Computed values

Within DFT-HSE06, intermetallic Y2Zn2Tl (P4/mbm, No. 127) is found to have a cell volume per atom of 23.2 Å³ per atom.

Within DFT-r2SCAN, CoAg2Cu (P4/mmm) (remark: doubtful) is found to have an average band velocity magnitude at EF of 5.191 10⁵ m/s and an electron spin polarization in an energy window around EF of -37.54 %.

As2F2FeO8V (P-1, No. 2) was studied in DFT-PBEsol, where its mass per unit volume equals 3.988 g/cc, its mean distance to the closest neighbouring atom equals 1.757 Å, its a-axis length equals 5.155 Å, its lattice parameter b equals 5.307 Å, its unit cell dimension c equals 7.375 Å and its mean distance between the arsenic site and the 4 closest atoms equals 1.720 Å.

Within MACE-MPA-0 (machine-learned potential), Ge2NbO8Zr (P-42m, No. 111) is found to have a lowest optical phonon frequency at Γ (imaginary shown as negative) of -188.8 cm-1.

BaNiO8Te2 (R-3, No. 148) (↑↑ spin arrangement) was studied in DFT-PBEsol, where its net magnetization equals 0.17 μB/atom.

Within DFT (LDA), C8H4Cl2O2 (C2/c, No. 15) is found to have a cell volume per atom of 10.7 Å³ per atom.

Within MACE-MPA-0 (machine-learned potential), HfScIr2 (Pm-3m) is found to have a Voigt–Reuss–Hill shear modulus of 33.33 GPa, a Young's modulus (Voigt–Reuss–Hill average) of 93.70 GPa, a highest zone-center phonon frequency of the computed cell of 266.2 cm-1, a total energy with respect to the Fm-3m-ordered phase of -1.222 meV atom⁻¹ and a Poisson's ratio (Voigt–Reuss–Hill average) of 0.406.

Within SevenNet-l3i5+D3(BJ) (machine-learned potential), AuBr3FeI (P1, No. 1) (remark: doubtful: it relaxed to a cell whose proportions differ from the given one's by over 8%) is found to have a bulk modulus B0 of 11 GPa.

Within TPSS, yttrium indium nitride (Y5InN6) (P2/m, No. 10) is found to have a CBM effective mass of 0.24 m_0.

Within DFT-r2SCAN, O3Sb2 (P6_3mc, No. 186) (under an applied pressure of 8 GPa) is found to have a hole eff. mass (directional harmonic avg.) of 0.876 m_0.

Within AM05, PbGeAs2O8 (C2/m) is found to have a CBM effective mass of 0.49 m_0.

F2GaH4Sc (I4/mmm, No. 139) was studied in DFT-PBEsol (remark: without LO-TO splitting), where its highest Γ-point phonon frequency equals 1953 cm-1.

Within DFT-HSE06, intermetallic NiPtCu12 (P-1, No. 2) is found to have a computed Eg of 0.00 eV.

As3CsO6Zn (R3, No. 146) was studied in DFT-PBEsol, where its CBM effective mass equals 0.89 m_0.

Within GW (G₀W₀@r2SCAN), AsBGaP (R3m, No. 160) (biaxial ε∥ = +2.4%, (0001) plane) is found to have a computed minimum direct energy gap of 1.753 eV.

Within DFT-PBEsol, Ag2CdSiSe2Te2 (Pm) (remark: doubtful: the gap is so narrow that the bands may be crossed or inverted) is found to have a computed Eg of 0.12 eV.

intermetallic Y2W (I4/mmm, No. 139) (under an applied pressure of 2 GPa) was studied in TM, where its density of electronic states g(E) within roughly 0.2 eV on either side of the Fermi level equals 1.429 states/eV per atom and its average band velocity magnitude at EF equals 3.405 10⁵ m/s.

TaTiIr10 (Pmmm) was studied in DFT (LDA), where its density of electronic states g(E) within roughly 0.4 eV on either side of the Fermi level equals 0.772 states/eV per atom.

Within PET-OMAD-S (machine-learned potential), intermetallic Ta5Nb4 (Fmmm, No. 69) is found to have a Voigt–Reuss–Hill shear modulus of 23.21 GPa, a Young's modulus (Voigt–Reuss–Hill average) of 66.45 GPa, a Poisson's ratio (Voigt–Reuss–Hill average) of 0.432, a longitudinal wave velocity of the polycrystalline aggregate of 3.801 km/s, an aggregate shear-wave velocity VS of 1.318 km/s and a θD^el of 171.4 K.

Within OFR2, intermetallic PdAl3Bi3 (I4mm, No. 107) (lattice fixed to that of PdIn3Bi3) (remark: doubtful: a control may not isolate what it is meant to, or may not be quite as described) is found to have a density of electronic states g(E) within roughly 0.2 eV on either side of the Fermi level of 0.576 states/eV per atom.

Within DFT-HSE06, Ag2CuPO4 (P1) (-1.6% uniaxial strain along [001]) is found to have a computed Eg of 1.60 eV.

Within HSE06+D3(BJ), niobium selenide (Nb5Se2) (I4/mmm, No. 139) is found to have a density of electronic states g(E) within roughly 0.2 eV on either side of the Fermi level of 0.436 states/eV per atom, a single-crystal elastic constant C11 of 293.5 GPa, a single-crystal elastic constant C12 of 175.2 GPa, a single-crystal elastic constant C13 of 62.36 GPa, a single-crystal elastic constant C33 of 146.3 GPa and a single-crystal elastic constant C44 of -21.92 GPa.

Within DFT-r2SCAN, MnP-type AsMo (uniaxially strained by +0.75% along [010]) is found to have a d_max from As to its first coordination shell of 2.982 Å and an average transverse strain of -0.199 %.

Ba5Se4Te (I4/m, No. 87) was studied in DFT-PBEsol, where its Voigt–Reuss–Hill shear modulus equals 21.49 GPa, its Young's modulus (Voigt–Reuss–Hill average) equals 54.29 GPa, its single-crystal elastic constant C11 equals 80.89 GPa, its single-crystal elastic constant C12 equals 21.61 GPa and its single-crystal elastic constant C13 equals 12.45 GPa.

Within DFT-PBEsol, zinc manganese titanium oxide (ZnMn2TiO6) (R3, No. 146) (biaxial ε∥ = -1.5%, (0001) plane) is found to have a CBM effective mass of 1.29 m_0.

titanium manganese telluride (TiMnTe4) (P-3m1, No. 164) was studied in vdW-DF-C09, where its density of electronic states g(E) within roughly 0.2 eV on either side of the Fermi level equals 0.626 states/eV per atom, its electron spin polarization in an energy window around EF equals 17.97 % and its maximum local spin moment equals 3.159 μ_B.

Within DFT-HSE06, Au2Ga (Fm-3m) is found to have a computed Eg of 0.00 eV.

intermetallic Hf2Ni2Au (P4/mbm, No. 127) (biaxial ε∥ = -1%, (100) plane) was studied in DFT-r2SCAN, where its density of electronic states g(E) within roughly 0.2 eV on either side of the Fermi level equals 0.492 states/eV per atom, its strain energy Es equals 2.801 meV atom⁻¹ and its mean in-plane stress σ∥ (positive = tensile) equals -2.979 GPa.

A nanosheet of Pt2SSe3 (lattice fixed to that of Ge2SSe3) was studied in HSE03, where its computed minimum direct energy gap equals 2.020 eV.

Within PET-OMAD-S (machine-learned potential), intermetallic Y3Pd2Zn4 (C2/m, No. 12) is found to have a bulk modulus B0 of 79 GPa.

calcium magnesium copper arsenide (Ca3Mg2Cu2As4) (P-3m1, No. 164) was studied in SevenNet-l3i5 (machine-learned potential) (remark: without LO-TO splitting), where its highest Γ-point phonon frequency equals 259 cm-1.

Bi2O7Si2 (C2/m, No. 12) (+1% equibiaxial strain in (001), other strain components zero) was studied in G0W0+BSE, where its n at 589 nm including e–h interaction equals 2.071.